Calculated properties

r²SCAN+D3(BJ) gives monoclinic PdHCl6 (No. 12) a density of states within about 0.2 eV of the Fermi level of 1.270 states/eV per atom. r²SCAN gives orthorhombic Ni5V (No. 65) (uniaxially strained by +3% along [001]) a density of states within about 0.2 eV of the Fermi level of 1.023 states/eV per atom, an energy relative to the unstrained cell of 5.208 meV/atom and a uniaxial stress, positive in tension of 5.369 GPa. r²SCAN gives Mo2O3 (R-3c) (+2% uniaxial strain along [11-20], other dimensions held) a density of states within about 0.2 eV of the Fermi level of 0.145 states/eV per atom, an energy relative to the unstrained cell of 5.031 meV/atom and a uniaxial stress, positive in tension of 8.000 GPa. MS-B86bl predicts that In3As2Sb (P-3m1) (+2.4% uniaxial strain along [0001]) has a density of states within about 0.2 eV of the Fermi level of 0.477 states/eV per atom. MS-PBEl predicts that Mg2CdY3Cu3 (Amm2) (-2.25% biaxial strain in the (001) plane) has a density of states within about 0.2 eV of the Fermi level of 0.755 states/eV per atom. r²SCAN predicts that tetragonal SnNi2La2SiAs2 (No. 99) (+1% (001) biaxial strain) has a density of states within about 0.2 eV of the Fermi level of 0.575 states/eV per atom, an energy relative to the unstrained cell of 2.115 meV/atom and a mean in-plane stress, positive in tension of 1.489 GPa. r²SCAN predicts that V4Nb3 (R-3m) (on the lattice of V4Mo3) has a density of states within about 0.2 eV of the Fermi level of 1.505 states/eV per atom. r²SCAN predicts that tetragonal CoRu3WSi5 (No. 99) (-1.2% (001) biaxial strain) has a density of states within about 0.2 eV of the Fermi level of 0.448 states/eV per atom, an energy relative to the unstrained cell of 4.895 meV/atom and a mean in-plane stress, positive in tension of -5.589 GPa. HSE06 gives tetragonal UAsS (No. 129) a density of states within about 0.2 eV of the Fermi level of 0.350 states/eV per atom, a spin polarisation near the Fermi level of 58.26 % and a largest spin moment on one atom of 2.461 μB. Experiment gives UAsS (P4/nmm) an ordered moment of 1.2 μB (ZrSiS type, for U). BEEF-vdW gives cubic Cu4CoNb (No. 216) (-1.5% (001) biaxial strain) (remark: doubtful: the average over energy may be far from the value at the Fermi level itself, and can even change the other way) a density of states within about 0.2 eV of the Fermi level of 0.393 states/eV per atom. LDA gives cubic Ru (No. 225) (-0.5% (111) biaxial strain) a density of states within about 0.2 eV of the Fermi level of 1.014 states/eV per atom, a mean Fermi velocity of 7.164 10⁵ m/s, an energy relative to the unstrained cell of 1.736 meV/atom and a mean in-plane stress, positive in tension of -4.035 GPa. AM05 predicts that Cs2RhI5 (P4/mmm) (remark: doubtful) has a density of states within about 0.2 eV of the Fermi level of 1.329 states/eV per atom. BEEF-vdW predicts that tetragonal BaTeSe2 (No. 99) (remark: doubtful: the k-mesh, or the interpolation on it, may be too coarse) has a density of states within about 0.2 eV of the Fermi level of 0.032 states/eV per atom. vdW-DF-cx predicts that monoclinic Au2Rh3IrLa4 (No. 8) (uniaxially strained by +0.75% along [100]) has a density of states within about 0.2 eV of the Fermi level of 0.694 states/eV per atom. TM predicts that tetragonal RhPd2Cr (No. 123) (in the CrNi2Rh lattice) has a density of states within about 0.2 eV of the Fermi level of 1.072 states/eV per atom, a mean Fermi velocity of 3.359 10⁵ m/s, a spin polarisation near the Fermi level of 40.94 % and a largest spin moment on one atom of 2.142 μB. r²SCAN+SOC predicts that Rh has a density of states within about 0.2 eV of the Fermi level of 1.254 states/eV per atom. r²SCAN predicts that rhombohedral AgNiSrSi (No. 160) has a density of states within about 0.2 eV of the Fermi level of 0.445 states/eV per atom and a mean Fermi velocity of 5.881 10⁵ m/s. r²SCAN+rVV10+SOC predicts that tetragonal Sn7Ir2Ca (No. 139) has a density of states within about 0.2 eV of the Fermi level of 0.352 states/eV per atom. TM predicts that tetragonal AgNbHfMg (No. 99) has a density of states within about 0.2 eV of the Fermi level of 0.698 states/eV per atom and a mean Fermi velocity of 3.680 10⁵ m/s. TASK predicts that MnRh2Ga (I4/mmm) (on the lattice of VRh2Ga) has a density of states within about 0.2 eV of the Fermi level of 0.608 states/eV per atom, a mean Fermi velocity of 4.986 10⁵ m/s, a spin polarisation near the Fermi level of 26.12 % and a largest spin moment on one atom of 4.058 μB. r²SCAN gives Ti5Fe4Ni (P4/mmm) a density of states within about 0.2 eV of the Fermi level of 0.669 states/eV per atom, a shear modulus (Hill average) of 90.50 GPa, a Young's modulus (Hill average) of 235.8 GPa, an elastic constant C11 of 360.0 GPa, an elastic constant C12 of 106.0 GPa and an elastic constant C13 of 140.2 GPa. r²SCAN gives tetragonal Ni6FeW (No. 123) (under an applied pressure of 5 GPa) a density of states within about 0.2 eV of the Fermi level of 0.883 states/eV per atom, a spin polarisation near the Fermi level of -8.23 % and a largest spin moment on one atom of 3.253 μB. vdW-DF3-opt2 predicts that tetragonal NiY5Te4 (No. 87) has a density of states within about 0.2 eV of the Fermi level of 0.765 states/eV per atom. GGA-PBEsol predicts that tetragonal Cu3Ni4 (No. 139) (in the Zn4Cu3 lattice) has a density of states within about 0.2 eV of the Fermi level of 1.219 states/eV per atom, a spin polarisation near the Fermi level of -64.58 % and a largest spin moment on one atom of 0.514 μB.